First-principles data

According to r2SCAN + spin-orbit coupling, tetragonal Hf-Pd-In compound Hf₂Pd₂In (P4/mbm, no. 127) (r2SCAN structure) has a (ρ₀λ)_a, constant mean free path of 35.1 ×10⁻¹⁶ Ω m², a ρ₀λ product along c (constant mean free path approximation) of 8.18 ×10⁻¹⁶ Ω m² and a resistivity × mean free path (constant MFP, based on direction-averaged conductivity) of 16.7 ×10⁻¹⁶ Ω m². According to PBEsol, rock salt GaN with Ca on 8.33% of the cation sites and Ta on 4.17% of the cation sites (stress-free, one quasi-random Ga42Ca4Ta2N48 cell) (remark: not checked against measurements) has an a of 4.297 Å. At the ωB97M-V//ωB97X-D3(BJ) level, the gas-phase dissociation B(SH)3⁻ → B(SH)2 + SH⁻ (remark: not checked against measurements; the ion is at best metastable) shows an energy of dissociation at 0 K of 1.92 eV. According to LDA, wurtzite ZnO with Mg on 33.3% of the cation sites ((0001) film at -2% biaxial strain, one quasi-random Zn32Mg16O48 cell, uniform polarization reversal through the layered hexagonal structure) has a P_s = ΔP/2 along the c axis of 94.0 μC/cm². At the LC-ωPBE-D3(BJ)/SMD//B3LYP-D4 level, the hydrolysis of the Si-Si bond in Si(SiH₃)₂(OH)-SiH₃ (a cluster model of silicon) in aqueous solution (4 further explicit waters, in pure water, associative path) (remark: this method missed its lab check) shows an effective activation Gibbs energy at 25 °C (maximum rise above the lowest preceding minimum, reactants included) of 114.2 kJ/mol and a log10(k_Eyring/s⁻¹) per bond at 25 °C in pure water of -7.2. At the r2SCAN level, a Zn atom (neighbours O at 1.99, 2.00, 2.04 and 2.06 Å; nearest metal Zn at 3.05 Å; 3.54 Å from the defect) at interstitial H (charge +1; as a hydroxyl; nearest metals Zn at 2.5 Å, In at 2.6 Å, Ga at 2.6 Å, In at 3.3 Å and Ga at 3.4 Å) in amorphous In-Ga-Zn oxide (In:Ga:Zn = 4:2:3) (remark: such values missed their lab check; a learned potential made the glass; includes a lasting rearrangement of the glass) shows a ⁶⁷Zn quadrupole coupling constant (C_Q) of 35.7 MHz and a quadrupole asymmetry parameter η of 0.22. According to r2SCAN, an O atom (bonded to 2 In and 1 Zn; 3.93 Å from the defect) at an O vacancy holding one H (charge -1; as H on metal; the missing O was bonded to 1 In and 2 Ga; nearest metals Zn at 1.7 Å, In at 1.8 Å, In at 2.3 Å, In at 2.4 Å and Ga at 3.5 Å) in a-InGaZnO (In:Ga:Zn = 4:1:1) (remark: such values missed their lab check; a learned potential made the glass; metals trap two of the electrons, and in HSE06 such forms are almost never as stable as charge +1) has a C_Q (e²qQ/h) of ¹⁷O of 5.04 MHz and a quadrupole asymmetry parameter η of 0.22. According to rev-vdW-DF2, Fe grown pseudomorphically on Rh(111) (remark: the same calculation in r2SCAN+rVV10 missed its lab check on wetting) has an energy cost per film atom of growing monolayer 1 from strain-free bulk metal (negative when wetting is favoured) of 0.18 eV, a change in surface free energy from the first ML at 0 K, with the metal chemical potential set to the bulk metal of 0.47 J m⁻², a binding energy per atom of the first monolayer relative to free atoms (positive = bound) of 4.85 eV and an energy per atom to bury the first monolayer beneath the top substrate layer of -0.36 eV. According to harmonic transition-state theory on optB88-vdW//rev-vdW-DF2, cyclo[C(CCH)CHCHCHCHCH]_ad + O_ad → cyclo[C(CCH)CCHCHCHCH]_ad + OH_ad on the (110) surface of Mo (remark: the same calculation in rev-vdW-DF2 missed its lab check on barriers) has a log10 of the site-normalized forward rate constant in s⁻¹ at unit coverages, 200 °C of -5.3, a log10 of the site-normalized forward rate constant in s⁻¹ at unit coverages, 300 °C of -2.1, a log10 of the site-normalized forward rate constant in s⁻¹ at unit coverages, 400 °C of 0.1 and a log10 of the reverse rate coefficient in s⁻¹ per surface site at 300 °C, for unit coverages of the reacting species of 9.0. According to LDA, bilayer α-In₂Se₃ (tetrahedral sides facing away from each other) sliding from AbBcA BaCcB to AbBcA CbAaC stacking (under a vertical pressure of 4 GPa, sites lettered from the bottom, anions in capitals) (remark: not checked against measurements; a layer's own planes slip at some shifts, so it may keep its form only by symmetry) has a unit-cell parameter frozen at the single-layer value of 3.982 Å, a change in electrostatic potential difference across the slab (vacuum above minus vacuum below) of -145.8 mV and a switchable vertical polarization in 2D (half the absolute difference in areal dipole density between the two states) of 0.645 pC/m. At the r2SCAN level, vanadium replacing silicon in β-trisilicon tetranitride (P6₃/m, no. 176) shows a number of unpaired electrons in the +1 charge state of 0.0, a number of unpaired electrons in the 0 charge state of 1, a number of unpaired electrons in the -1 charge state of 2, a number of unpaired electrons in the -2 charge state of 3, a local magnetic moment on the V atom in charge state 0, within its PAW sphere of 0.97 μB and a local magnetic moment on the V atom in charge state -1, within its PAW sphere of 1.76 μB. At the r2SCAN with semicore states level, a Ga atom (bonded to 5 O at 1.83 to 2.04 Å) in amorphous InGaZnO4 of low density (5.24 g/cm³) (defect-free, quenched sample 3) (remark: such values missed their lab check; a learned potential made the glass) shows a ⁷¹Ga quadrupole coupling constant (C_Q) of -27.8 MHz. According to ωB97X-D3(BJ), the gas-phase ligand-exchange reaction TaF₅ + AlCl₃ → TaClF₄ + AlCl₂F has a newly formed Ta–Cl bond distance in product 1 of 2.27 Å, a Ta–Cl Mayer bond order in the first product (new bond) of 1.19, a q_Ta (Hirshfeld, product 1) of 0.93 e, a new Al–F bond length in the second product of 1.64 Å, a BO_Mayer(Al–F) of the new bond in product 2 of 1.15 and a Hirshfeld atomic charge of Al in the second reaction product of 0.64 e. According to RPBE//rev-vdW-DF2, the reaction O2* → 2 O* on Ru(0001) precovered with 2.9 tmm per nm² (1.02 nm² cell, tmm: trimethylenemethane) (remark: an adsorbed state may be short-lived; no saddle, as the path falls straight to the products; the top lies below the separated reactants or products) has a peak energy of the proposed reaction pathway with respect to the adsorbed reactant of -0.12 eV. At the r2SCAN+rVV10 on rescaled r2SCAN geometries level, phosphorus diffusing interstitially in cubic nickel monoaluminide (Pm3̄m, no. 221) (remark: not checked against measurements) shows a migration barrier for 3D diffusion without ZPE correction of 0.17 eV and a migration energy E_m for three-dimensional diffusion including r2SCAN ZPE of 0.15 eV. At the r2SCAN-D4//ωB97X-D3(BJ) level, the gas-phase dissociative electron attachment e⁻ + i-C3F7CN → i-C3F7 + CN⁻ (parent molecule: heptafluoroisobutyronitrile) (remark: not checked against measurements) shows a thermochemical reaction threshold ΔE(0 K) of 0.67 eV. At the r2SCAN+rVV10 in VASP level, Si₀.₅Ge₀.₅(100)-(2×1) with Cl-capped dimers (one Cl per dimer atom) and adsorbed HfCl₄ (coverage 0.82 per nm², intact) (remark: not checked against measurements; one random arrangement of the alloy) shows an electronic adsorption energy ΔE_ads, exothermic negative of -0.37 eV. According to PBEsol on r2SCAN+rVV10 geometries, a T-phase (P42/nmc) ZrO₂ (100) film with 3 layers of metal ions and vacuum on both sides (indexed on a 3.6 × 3.6 × 5.2 Å cell, bare) (remark: not checked against measurements) has an energy of the parent bulk crystal relative to the bulk monoclinic (P21/c) phase of 78.7 meV per cation. According to scalar-relativistic r2SCAN, the hydrogen–scandium neutral-atom pair in isolation (lowest electronic state found) has an energy difference ΔE between the second-lowest and lowest electronic configurations found at a separation of 0.05 Å of 0.02 eV, an energy difference ΔE between the second-lowest and lowest electronic configurations found at a separation of 0.07 Å of 0.06 eV, an energy difference ΔE between the second-lowest and lowest electronic configurations found at a separation of 0.1 Å of 0.21 eV, an energy difference ΔE between the second-lowest and lowest electronic configurations found at a separation of 0.125 Å of 0.18 eV, an energy difference ΔE between the second-lowest and lowest electronic configurations found at a separation of 0.15 Å of 0.14 eV and an energy difference ΔE between the second-lowest and lowest electronic configurations found at a separation of 0.2 Å of 0.26 eV. According to one-shot HSE06 on r2SCAN+rVV10 orbitals and geometries, a free-standing (110) slab of monoclinic (P21/c) Hf₀.₅Zr₀.₅O₂ with 4 cation layers (Hf and Zr in alternate planes, bare) (remark: not checked against measurements) has a γ_surf (mean of both faces) of 1.4 J m⁻², an energy difference E − E_m (m: bulk monoclinic P21/c phase) of 820.2 meV per cation and an energy of the parent bulk crystal relative to the bulk monoclinic (P21/c) phase of 0.1 meV per cation. At the rev-vdW-DF2 level, the reaction CH2CHC(O)CHCC* → CHCHC(O)CHCC* + H* on Rh(211) (remark: not checked against measurements) shows a reaction energy E_rxn, non-interacting separate adsorbates of 0.11 eV. According to PBE0-D3(BJ)/SMD//B3LYP-D4, the aqueous cleavage of the Si-O bond of Si(OH)3-OSi(OH)F2 (a cluster model of SiO2) by HF (3 further explicit waters, etchant at 1 mol/L, associative path) (remark: this method missed its lab check) has a relative Gibbs energy of the pre-reactive complex (25 °C, separated reactants as zero) of 0.9 kJ/mol, a ΔG‡(TS1) relative to separated reactants (Si–F formation + 2 H transfers, 25 °C) of 37.0 kJ/mol, a ΔG_IM relative to the sum of the isolated reactants (adduct intermediate, T = 25 °C) of 22.7 kJ/mol, a ΔG(separated reactants → TS2) for Si–O bond cleavage with transfer of hydrogen at 25 °C of 36.2 kJ/mol and a ΔG_PC relative to isolated reactants (T = 25 °C) of -5.1 kJ/mol. At the rev-vdW-DF2 level, the NiSi(010) surface step CH₃NH(ad) → CH₃N(ad) + H(ad) (Ni/Si-terminated, cell edges b < a < c) (remark: this method missed its lab check) shows an activation barrier relative to the adsorbed reactant of 1.04 eV. At the PBEsol level, calcium diffusing interstitially in sapphire (aluminum(III) oxide) (path: the lowest for long-range travel, charge +2) (remark: not checked against measurements) shows a diffusion energy barrier of 3.23 eV, a migration volume (positive if pressure raises the barrier) of 7.0 Å³, a strain derivative of the migration barrier for biaxial strain in the (001) plane (tensile positive) of 268 meV/%, a lower limit over orientations of the slope of hopping barrier versus tensile strain, uniaxial loading along [100] of 73 meV/% and an upper limit over orientations of the slope of hopping barrier versus tensile strain, uniaxial loading along [100] of 107 meV/%. According to rev-vdW-DF2//r2SCAN+rVV10, bis(ethylcyclopentadienyl)ruthenium adsorbed on a full inhibitor layer of (dimethylamino)trimethylsilane (bound by SiMe3(NMe2) + H* → SiC3H9* + C2H7N; 2.5 per nm²), less one molecule per cell, on OH-terminated α-cristobalite SiO₂(101) (single silanols, 4.9 OH/nm²) (1.63 nm² cell) (remark: not checked against measurements) has an energy of molecular adsorption, with negative values meaning bound of -0.74 eV. At the PBE0-D3(BJ)//ωB97X-D3(BJ) level, the gas-phase dissociative ionization e⁻ + AlCl2(NCO) → AlCl(NCO)⁺ + Cl + 2 e⁻ (remark: not checked against measurements) shows a thermochemical reaction threshold ΔE(0 K) of 12.70 eV. According to r2SCAN-D4//ωB97X-D3(BJ), the gas-phase ion-pair formation e⁻ + GaH(NEtMe) → GaH⁻ + NEtMe⁺ (rearranged) + e⁻ (remark: not checked against measurements) has a thermochemical reaction threshold ΔE(0 K) of 6.75 eV. At the optB88-vdW//rev-vdW-DF2 level, the elementary step CNH₂* + * → CNH* + H* on Al₃Ti(110) with Al termination (remark: not checked against measurements) shows a reaction energy E_rxn, non-interacting separate adsorbates of 0.12 eV. At the B3LYP-D4/C-PCM with no outer waters level, [Ta(C₅H₇O₂)(OH)₄]⁰(aq) (octahedral, singlet, ligand bound by 2 carbonyl O; ligand, in any protonation state: acetylacetonate) shows a highest ν_harm of 3832 cm-1. According to B2GP-PLYP-D3(BJ)//ωB97X-D3(BJ), the gas-phase dissociation CMe → C + CH3 (remark: not checked against measurements) has a 0 K bond dissociation energy of 3.60 eV. At the RPBE level, the θ-CuAl₂ (112)[11̄0] STGB with interstitial N (1.21 solute atoms per nm²) (remark: not checked against measurements; may include another fault beside the boundary; a lower structure may exist; the solute's site lies off the boundary plane) shows a segregation energy at the most favourable site relative to the corresponding bulk CuAl₂ site, negative if bound of 0.01 eV. According to TASK, cubic Li-Ag-Al compound Li₂AgAl (F4̄3m, no. 216) (remark: not checked against measurements) has an areal ballistic conductance for transport normal to the (001) plane of 0.849 ×10¹⁵ S/m², an areal ballistic conductance for transport normal to the (110) plane of 0.825 ×10¹⁵ S/m², an areal ballistic conductance for transport normal to the (111) plane of 0.854 ×10¹⁵ S/m² and an orientation-averaged ballistic conductance per unit area of 0.842 ×10¹⁵ S/m².